Computed values

G0W0@ωB97X-D3(BJ)//ωB97X-D3(BJ) gives gaseous GeCl2(NMe2) (name: dichloro(dimethylamido)germanium) (remark: not checked against measurements) an E_B of occupied level 19 (numbered from the HOMO, degenerate levels grouped) of 17.9 eV, an E_B of occupied level 20 (numbered from the HOMO, degenerate levels grouped) of 21.1 eV, an E_B of occupied level 21 (numbered from the HOMO, degenerate levels grouped) of 23.6 eV, an E_B of occupied level 22 (numbered from the HOMO, degenerate levels grouped) of 24.6 eV, an E_B of occupied level 23 (numbered from the HOMO, degenerate levels grouped) of 25.1 eV and an E_B of occupied level 24 (numbered from the HOMO, degenerate levels grouped) of 28.4 eV. r²SCAN gives a substitutional C impurity at the O site paired with a substitutional F impurity at the O site in cubic In2O3 (charge -1, C1 symmetry, local vibrational mode: the 2nd highest of 3) (remark: may lie within the host's longitudinal optical band) a KE(defect C)/KE(mode) of 0.57, a normalised kinetic energy distribution (KED) weight of the O atom contributing more to the mode out of 2 nearby of 0.20, a squared amplitude of the normalized mass-weighted eigenvector on a nearby O atom (smaller value of 2 such atoms) of 0.07 and a displacement angle θ relative to ⟨100⟩ (defect C) of 10 deg. r²SCAN+rVV10 predicts that a stepped V(110) surface with a single Hf adatom at a close-packed step (remark: this method missed its lab check on barriers) has an interlayer hopping barrier E_a, upper step edge → lower terrace of 1.611 eV and an E_ex for descent of the step (from the upper edge) of 0.378 eV. r²SCAN+rVV10 predicts that a parallel bilayer of Bi2Te3 midway between AbCaB CaBcA and AbCaB AbCaB stacking (sites labeled bottom to top, uppercase for anions and lowercase for cations) (remark: not checked against measurements) has an energy relative to AbCaB CaBcA stacking of 40.69 meV per unit cell and an interlayer spacing d (between the facing atomic planes) of 3.282 Å. rev-vdW-DF2 gives O_ad on the (111) face of Pd (adsorbate density 5.0 O nm⁻² (3/cell), lowest-energy position of the weakest-bound atom, remaining adsorbates on the surface) an O vibrational frequency (lowest of three modes, frozen lattice) of 369 1/cm, a wavenumber ν̃ of the second highest of three localised oxygen vibrations in a static lattice of 369 1/cm and a ν_max(O) (highest of 3 modes, fixed host) of 436 1/cm. HSE06 on r²SCAN geometries predicts that an added Ga atom in a-Al3O3N (+1 charge state, average over supercells) (remark: not checked against measurements; a learned potential made the glass; a lower path may be missing) has an effective migration barrier over 10 Å, measured from the lowest site of 2.88 eV. transition-state theory on HSE06-D3(BJ)//r²SCAN+rVV10 with a ωB97M-V cluster correction gives the reaction O-H* + GeCl4 + NH3 → O-GeCl3* + NH3·HCl (first ligand exchange) on SiO2(101) (α-cristobalite, 4.9 single silanols/nm²) (lateral cell size 1.63 nm²) (remark: r2SCAN+rVV10 missed its lab check on barriers; the products lie above the transition state) a log10 k for the surface reaction of the adsorbed reactant (k in s⁻¹, 100 °C) of 8.9, a log10 k for the surface reaction of the adsorbed reactant (k in s⁻¹, 200 °C) of 9.3, a log10 k for the surface reaction of the adsorbed reactant (k in s⁻¹, 300 °C) of 9.6 and a log10 k for the surface reaction of the adsorbed reactant (k in s⁻¹, 400 °C) of 9.7. r²SCAN gives GaAlAs2 (P-4m2) with Si on 12.5% of the Al sites (1.4×10²¹ cm⁻³) (ordered alloy, periodic array of neutral dopants, at the undoped r2SCAN lattice, no spin-orbit coupling) (remark: not checked against measurements) an energy shift of the top of the valence band on doping, with the cores of the host atoms lined up of -0.073 eV, a spectral weight retained by the valence band edge of 99 %, a Si share of the VB edge of 0.8 %, a CBM energy of the doped crystal relative to the pristine CBM, after alignment at the host cores of -0.088 eV, a band-unfolding weight of the CBM state of 98 % and a Si character of the CBM of 1.9 %. optB88-vdW//rev-vdW-DF2 gives the reaction SiH3N(CH3)2* → N(CH3)2* + SiH3* on Si-terminated CoSi2(111) precovered with 4.0 (Cp) per nm² (lateral cell area: 1.49 nm²) (remark: the same calculation in rev-vdW-DF2 missed its lab check on clean surfaces' barriers; the layer has a lower arrangement that the search missed; the barrier may be too high, as the path starts above the reactants' lowest state; the barrier may be too low, as DFT didn't follow the whole path) an E_TS − E(gas-phase reactant) of 1.87 eV. r²SCAN gives a Si-centred dangling bond with C₃ back-bonds near the nitrogen-incorporated SiO2/4H-SiC polar-face interfaces (0.7 Å into the 4H-SiC from interface 1, the Si face, (0001), of 4H-SiC against nitrided SiO2, total charge -1, reaction: Si-H + H in a bond of the channel → bare Si + H2) (remark: one path at one site in one model; only one step of a longer route, starting from an intermediate; only H's modes are counted; the same calculation in HSE06 missed its lab check) a ZPE correction to the forward barrier (H) of -0.064 eV, a ZPE correction to the forward barrier (D) of -0.045 eV, a zero-point correction to the reverse barrier with hydrogen of -0.003 eV, a zero-point energy correction to the reverse barrier for deuterium of -0.002 eV, a reaction ZPE change, products minus reactants, with ¹H of -0.061 eV and a ZPE correction to the reaction energy (D) of -0.043 eV. HSE predicts that a substitutional Y impurity at the Zr site paired with a H interstitial defect in ordered Hf0.5Zr0.5O2 (space group No. 7) (polar orthorhombic phase, Hf and Zr in alternate (001) planes, charge -1, spin 1/2, about C1 symmetry, nucleus: Y with 7 O at 2.15 to 2.36 Å and 1 H at 2.69 Å, part of the defect, 5.09 Å from the atom with the most spin) (remark: hardly checked against measurements for such a metal; this charge is never the stable one; the isotropic part lacks core polarization) has a smallest-magnitude principal component of A(⁸⁹Y) of 0.61 MHz, an intermediate-magnitude principal value of the ⁸⁹Y hyperfine tensor of 0.81 MHz and a ⁸⁹Y HFC principal value (largest in magnitude) of 0.98 MHz. ωB97M-V//r²SCAN+rVV10 gives a neutral B atom on Ga's site in clean GaAs(110) (1.35 nm² cell) (remark: r2SCAN+rVV10 missed its lab check) a surface segregation energy referenced to layer 6, negative if favored of -0.05 eV, a segregation energy, 6th atomic layer → 2nd atomic layer (negative = favourable) of -0.11 eV, a segregation energy from the 6th to the 3rd atomic layer, negative if favorable of -0.06 eV and a layer-6-to-layer-4 segregation energy, negative values favour segregation of -0.02 eV.